{"compound": "In2AlGaP4", "space_group": "Cm", "method": "PBE", "shear modulus (Hill average) [GPa]": 38.91, "Young's modulus (Hill average) [GPa]": 98.22, "energy of mixing from InGaP2 and InAlP2 in the Cm structure [meV/atom]": 0.733, "Poisson's ratio (Hill average)": 0.262, "Vickers hardness (empirical estimate) [GPa]": 5.875, "longitudinal speed of sound in a polycrystal [km/s]": 5.507}
{"compound": "NiZnInSb", "space_group": "P3m1", "method": "SevenNet-0 (machine-learned potential)", "shear modulus (Hill average) [GPa]": 13.22, "Young's modulus (Hill average) [GPa]": 37.23, "elastic constant C11 [GPa]": 88.09, "elastic constant C12 [GPa]": 59.34, "elastic constant C13 [GPa]": 50.94, "elastic constant C33 [GPa]": 112.7}
{"compound": "ordered Ga₀.₅Al₀.₅Sb₀.₅As₀.₅", "space_group": "Pm", "method": "PBE+D3(BJ)", "shear modulus (Hill average) [GPa]": 35.13, "Young's modulus (Hill average) [GPa]": 88.21, "highest zone-centre vibration of the computed cell [cm⁻¹]": 350.2, "energy of mixing from GaAlSb2 and GaAlAs2 in the R3m structure [meV/atom]": 32.16, "Poisson's ratio (Hill average)": 0.255, "Vickers hardness (empirical estimate) [GPa]": 5.305}
{"compound": "Ir₂PdCuB₂", "space_group": "Cc", "method": "PET-MAD-S 1.6 (machine-learned potential)", "shear modulus (Hill average) [GPa]": 78.18, "Young's modulus (Hill average) [GPa]": 209.7}
{"compound": "Ba₂Bi₂O₂Se₃", "space_group": "C2/m", "method": "PBEsol", "shear modulus (Hill average) [GPa]": 23.20, "Young's modulus (Hill average) [GPa]": 58.73, "Poisson's ratio (Hill average)": 0.266, "longitudinal speed of sound in a polycrystal [km/s]": 3.274, "transverse speed of sound in a polycrystal [km/s]": 1.848}
{"compound": "ordered Al₀.₅In₀.₅P", "space_group": "P-4m2", "method": "PBEsol", "shear modulus (Hill average) [GPa]": 38.14, "Young's modulus (Hill average) [GPa]": 98.24, "energy of mixing from AlP and InP in the F-43m structure [meV/atom]": 10.25, "Poisson's ratio (Hill average)": 0.288, "longitudinal speed of sound in a polycrystal [km/s]": 5.867, "transverse speed of sound in a polycrystal [km/s]": 3.202}
{"compound": "ordered YSc₃Al₀.₅In₀.₅N₅", "space_group": "Pm", "method": "SevenNet-0 (machine-learned potential)", "shear modulus (Hill average) [GPa]": 90.79, "Young's modulus (Hill average) [GPa]": 235.7, "highest zone-centre vibration of the computed cell [cm⁻¹]": 668.7, "energy of mixing from YSc3InN5 and YSc3AlN5 in the R3m structure [meV/atom]": 1.344}
{"compound": "BiSbTe₃", "space_group": "P2/m", "method": "LDA", "shear modulus (Hill average) [GPa]": 26.33, "Young's modulus (Hill average) [GPa]": 65.84, "Poisson's ratio (Hill average)": 0.250}
{"compound": "FeGeNi₄O₈", "space_group": "F-43m", "method": "PET-OMat-S (machine-learned potential)", "remark": "not the ground state", "shear modulus (Hill average) [GPa]": 61.24, "Young's modulus (Hill average) [GPa]": 163.6, "highest zone-centre vibration of the computed cell [cm⁻¹]": 650.4, "energy of mixing from FeNi2O4 and GeNi2O4 in the Fd-3m structure [meV/atom]": 9.845, "Poisson's ratio (Hill average)": 0.335, "longitudinal speed of sound in a polycrystal [km/s]": 6.628}
{"compound": "In2GaSb3", "space_group": "P3m1", "method": "PBEsol", "shear modulus (Hill average) [GPa]": 23.20, "Young's modulus (Hill average) [GPa]": 59.65, "elastic constant C11 [GPa]": 80.34, "elastic constant C12 [GPa]": 30.56, "elastic constant C13 [GPa]": 26.64, "elastic constant C33 [GPa]": 88.51}
{"compound": "MoSeTe", "space_group": "R3m", "method": "PET-OMAD-S+D3(BJ) (machine-learned potential)", "shear modulus (Hill average) [GPa]": 51.88, "Young's modulus (Hill average) [GPa]": 130.2, "elastic constant C11 [GPa]": 213.0, "elastic constant C12 [GPa]": 25.39, "elastic constant C13 [GPa]": 38.90, "elastic constant C33 [GPa]": 168.3}
{"compound": "ordered KMg₀.₅Zn₀.₅F₃", "space_group": "Fm-3m", "method": "SevenNet-l3i5 (machine-learned potential)", "shear modulus (Hill average) [GPa]": 37.30, "Young's modulus (Hill average) [GPa]": 95.00, "highest zone-centre vibration of the computed cell [cm⁻¹]": 492.9, "Poisson's ratio (Hill average)": 0.273, "longitudinal speed of sound in a polycrystal [km/s]": 5.917, "transverse speed of sound in a polycrystal [km/s]": 3.304}
{"compound": "ordered Ba₀.₅Sr₀.₅Al₂Ga₂", "space_group": "C2/m", "method": "MACE-MPA-0 (machine-learned potential)", "shear modulus (Hill average) [GPa]": 29.35, "Young's modulus (Hill average) [GPa]": 73.80, "highest zone-centre vibration of the computed cell [cm⁻¹]": 236.7, "energy of mixing from BaSrGa8 and BaSrAl8 in the C2/m structure [meV/atom]": -41.44, "Poisson's ratio (Hill average)": 0.257, "longitudinal speed of sound in a polycrystal [km/s]": 4.421}
{"compound": "LuScGa2O6", "space_group": "P-3m1", "method": "PBEsol", "shear modulus (Hill average) [GPa]": 83.61, "Young's modulus (Hill average) [GPa]": 219.0, "highest zone-centre vibration of the computed cell [cm⁻¹]": 685.4, "Poisson's ratio (Hill average)": 0.309, "longitudinal speed of sound in a polycrystal [km/s]": 6.744, "transverse speed of sound in a polycrystal [km/s]": 3.542}
{"compound": "AlGa3SbAs3", "space_group": "R3m", "method": "PET-OMat-S (machine-learned potential)", "shear modulus (Hill average) [GPa]": 35.94, "Young's modulus (Hill average) [GPa]": 88.76, "highest zone-centre vibration of the computed cell [cm⁻¹]": 329.7, "energy of mixing from Al4SbAs3 and Ga4SbAs3 in the P-43m structure [meV/atom]": 0.685, "Poisson's ratio (Hill average)": 0.235, "Vickers hardness (empirical estimate) [GPa]": 5.427}
{"compound": "ordered Cs₀.₂₅K₀.₇₅Br", "space_group": "Im-3m", "method": "SevenNet-l3i5 (machine-learned potential)", "shear modulus (Hill average) [GPa]": 6.66, "Young's modulus (Hill average) [GPa]": 17.41, "highest zone-centre vibration of the computed cell [cm⁻¹]": 97.18, "energy of mixing from KBr and CsBr in the Pm-3m structure [meV/atom]": 19.23, "Poisson's ratio (Hill average)": 0.306, "longitudinal speed of sound in a polycrystal [km/s]": 2.693}